Calculated properties

* trigonal Zr35TaReAl17C18 (P3m1): r²SCAN states at Fermi level 0.385 per eV per atom
* rhombohedral CaRhO3 (R-3): r²SCAN states at Fermi level 0.083 per eV per atom
* Ga3Zr8Si5Te8 (P-4m2): r²SCAN states at Fermi level 0.308 per eV per atom
* monoclinic WMo35N19 (Cm): r²SCAN states at Fermi level 0.439 per eV per atom
* rhombohedral Sc5Ti4N7 (R-3m): r²SCAN states at Fermi level 0.386 per eV per atom
* rhombohedral Ti14W4B4C17 (R-3m): r²SCAN states at Fermi level 0.12 per eV per atom
* tetragonal Na2ThOs4Si2P2 (I4/mmm): r²SCAN states at Fermi level 0.378 per eV per atom
* orthorhombic BaCuSi (Pnma): r²SCAN states at Fermi level 0.495 per eV per atom
* tetragonal Ta3Co2Au2 (I4/mmm): r²SCAN states at Fermi level 0.529 per eV per atom
* tetragonal BaLaPd4Ge2Si2 (P4/mmm): r²SCAN states at Fermi level 0.522 per eV per atom
* tetragonal BaLaPd4GeSi3 (P4/mmm): r²SCAN states at Fermi level 0.53 per eV per atom
* trigonal In19As14Te7 (P31m): r²SCAN+rVV10 states at Fermi level 0.126 per eV per atom
* cubic BaFeO3 (Pm-3m): r²SCAN+U states at Fermi level 0.171 per eV per atom
* triclinic Nb8O9N7 (P1): r²SCAN states at Fermi level 0.29 per eV per atom
* CaGe (Cmcm): r²SCAN states at Fermi level 0.337 per eV per atom
* CsV7O16 (P-4): r²SCAN states at Fermi level 0.163 per eV per atom
* monoclinic Pb3Bi24ThTe12Se12S4 (Cm): r²SCAN+rVV10 states at Fermi level 0.17 per eV per atom
* hexagonal Ta3NbN4 (P-6m2): r²SCAN states at Fermi level 0.035 per eV per atom
* orthorhombic HfRh (Cmcm): r²SCAN states at Fermi level 0.532 per eV per atom